Calculated properties

1. the reaction MoH2Cp2* → MoH2(cyclo[CCHCHCHCH])(Cp)* + H* on Mo(110) precovered with 11.4 O per nm², 1.75 nm² cell: optB88-vdW//rev-vdW-DF2 (remark: the same calculation in rev-vdW-DF2 missed its lab check on clean surfaces' barriers; an adsorbate's ring lies on the surface, and has nearly left its metal; the layer has a lower arrangement that the search missed; the barrier may be far too high, as the path may not begin at the reactant's lowest pose) energy barrier for the surface reaction from the adsorbed initial state 1.04 eV
2. the reaction CH3CH(CH3)NCHCH* → CH3CH(CH2)NCHCH* + H* on Ni/Si-terminated NiSi(010) (axes b < a < c): RPBE//rev-vdW-DF2 energy barrier for the surface reaction from the adsorbed initial state 1.23 eV
3. the reaction Ru(C2H5)Cp(CO)2* → Ru(cyclo[CCHCHCHCH])(C2H5)(CO)2* + H* on Ru(10-15) precovered with 8.9 CO per nm², 1.69 nm² cell: r2SCAN+rVV10//rev-vdW-DF2 (remark: the same calculation in rev-vdW-DF2 missed its lab check on clean surfaces' barriers; the barrier may be far too high, as the path may not begin at the reactant's lowest pose) energy barrier for the surface reaction from the adsorbed initial state 0.98 eV
4. dissociation of adsorbed HBr into Br and H on the mixed Mo/Si-terminated (110) surface of tetragonal MoSi2: r2SCAN+rVV10//rev-vdW-DF2 (remark: the same calculation in rev-vdW-DF2 missed its lab check; the saddle is mainly another motion than the bond's breaking) energy barrier for the surface reaction from the adsorbed initial state 0.06 eV, transition-state energy relative to the gas-phase reactant -0.57 eV
5. the reaction CH3CH* → CH2CH* + H* on Al-terminated Ni2Al3(10-11): rev-vdW-DF2 (remark: this method missed its lab check) energy barrier for the surface reaction from the adsorbed initial state 1.06 eV
6. the reaction TiCl* → Ti* + Cl* on Si/Ti-terminated Ti5Si3(0001): rev-vdW-DF2 (remark: this method missed its lab check) energy barrier for the surface reaction from the adsorbed initial state 0.46 eV
7. reaction TiCp2* → Ti(Cp)* + (Cp)* on N/Ti-terminated TiN(100): r2SCAN+rVV10//rev-vdW-DF2 (remark: the same calculation in rev-vdW-DF2 missed its lab check; the saddle has no imaginary mode on a rigid slab; DFT didn't follow the whole path) energy barrier for the surface reaction from the adsorbed initial state 0.51 eV
8. the reaction SiHCl3* → SiHCl2* + Cl* on Co/Si-terminated CoSi(100) precovered with 8.5 Cl per nm², 1.17 nm² cell: RPBE//rev-vdW-DF2 (remark: the surface itself rearranges; the saddle has no imaginary mode on a rigid slab; the layer rearranges into a higher form than its reference, and a lower one may exist; the reactant is unbound in this method, so this means little) energy barrier for the surface reaction from the adsorbed initial state 4.37 eV
9. splitting of chemisorbed CH3I into adsorbed CH3 and an iodine adatom on Al-terminated NiAl(100): RPBE//rev-vdW-DF2 energy barrier for the surface reaction from the adsorbed initial state 0.40 eV, transition-state energy relative to the gas-phase reactant 0.18 eV
10. reaction HfH(cyclo[CCHCHCHCH])Cp(NH)Cl* → HfH(cyclo[CCHCHCHCH])Cp(NH)* + Cl* on Hf/N-terminated HfN(100): rev-vdW-DF2 (remark: this method missed its lab check) energy barrier for the surface reaction from the adsorbed initial state 0.16 eV
11. decomposition of adsorbed SiHOC(CF3)(CHC(CF3)(O)) to adsorbed hfac and SiH on Rh(100), hfac: hexafluoroacetylacetonate: RPBE//rev-vdW-DF2 energy barrier for the surface reaction from the adsorbed initial state 0.22 eV
12. SiH2I2* → SiH2I* + I* on Si-terminated tetragonal WSi2(112) with 5.6 I/nm² preadsorbed, 1.24 nm² cell: rev-vdW-DF2 (remark: this method missed its lab check on clean surfaces' barriers; the surface itself rearranges; the layer has a lower arrangement that the search missed; the layer rearranges into a higher form than its reference, and a lower one may exist; may include a further rebuilding of the surface) energy barrier for the surface reaction from the adsorbed initial state 1.70 eV
13. the reaction Mo(N(CH3)2)4* → Mo(CH3NCH2)(N(CH3)2)3* + H* on Si-terminated Mo5Si3(110): RPBE//rev-vdW-DF2 energy barrier for the surface reaction from the adsorbed initial state 1.17 eV, transition-state energy relative to the gas-phase reactant 1.19 eV
14. elementary step CH2CO* + * → CHCO* + H* on Cu(111): r2SCAN+rVV10//rev-vdW-DF2 (remark: the same calculation in rev-vdW-DF2 missed its lab check) energy barrier for the surface reaction from the adsorbed initial state 0.86 eV, transition-state energy relative to the gas-phase reactant 0.31 eV
15. decomposition of MoO2Cl2* to MoOCl2* + O* over silicon-terminated Mo3Si(110) with preadsorbed chlorine (7.4 atoms/nm²), 1.35 nm² cell: optB88-vdW//rev-vdW-DF2 (remark: the same calculation in rev-vdW-DF2 missed its lab check on clean surfaces' barriers; the layer rearranges into a higher form than its reference, and a lower one may exist) energy barrier for the surface reaction from the adsorbed initial state 0.37 eV, transition-state energy relative to that on the clean surface, both referenced to the gas phase 1.71 eV
16. O split-off from surface-bound IrO(chd) on Ir(100), leaving Ir(chd)* and O*, chd: 1,3-cyclohexadiene: RPBE//rev-vdW-DF2 energy barrier for the surface reaction from the adsorbed initial state 0.62 eV